First-principles data

crystal  space group  case  functional  remark  ΔHf [eV per atom]
CsHfI3  P63/mmc  -  GGA-PBEsol  -  -1.2
orthorhombic AuZn5  No. 65  -  MACE-MPA-0 (machine-learned potential)  -  -0.1
tetragonal LiNaTe2Zn  No. 119  -  r²SCAN  -  -0.9
cubic Al6LaLuMn2  No. 225  -  HSE  doubtful: it includes the strain energy of another functional's geometry  0.0
tetragonal Au2S4SiZn  No. 82  -  WC  -  -0.4
tetragonal CFN  No. 129  -  LDA  -  -0.1
orthorhombic AlGa4InP6  No. 25  -  LDA  doubtful: it includes the strain energy of another functional's geometry  -0.4
tetragonal BaMn2O6Y  No. 123  -  GGA-PBEsol  -  -2.5
tetragonal Ru4W  No. 87  -  MACE-MPA-0 (machine-learned potential)  -  0.1
orthorhombic InMnPd6  No. 65  -  MACE-MPA-0 (machine-learned potential)  -  -0.3
cubic CrIr3  No. 221  -  r²SCAN  -  -0.2
rhombohedral C3Hf2NV2  No. 166  -  optB88-vdW  doubtful: it includes the strain energy of another functional's geometry  -1.0
orthorhombic bismuth nickelate  No. 62  -  GGA-PBEsol  -  -1.1
tetragonal Al2FeHgRh4  No. 123  -  LDA  doubtful: it includes the strain energy of another functional's geometry  -0.6
orthorhombic CaCuS3Sc  No. 63  -  GGA-PBEsol  -  -1.6
TaNbAl6  Cmmm  -  LDA  doubtful: it includes the strain energy of another functional's geometry  -0.4
Sc3InGa2Al4P10  C2  -  GGA-PBEsol  -  -0.6
InGa2TiP4  P-42m  -  HSE  doubtful: it includes the strain energy of another functional's geometry  -0.4
triclinic As3Ge2Hg2P  No. 1  -  mBEEF  doubtful: it includes the strain energy of another functional's geometry  0.0
hexagonal CCdFO3Rb  No. 187  -  GGA-PBEsol  -  -1.8
monoclinic SSe5W3  No. 8  -  rev-vdW-DF2  -  -0.4
rhombohedral C3HfSiTa3  No. 160  -  HSE  -  -0.7
Mg4BC  P-3m1  P-3m1 order with 100% unlike pairs  HSE  doubtful: it includes the strain energy of another functional's geometry  0.1
trigonal Al3As2B3Sb4  No. 156  -  LDA  doubtful: it includes the strain energy of another functional's geometry  0.2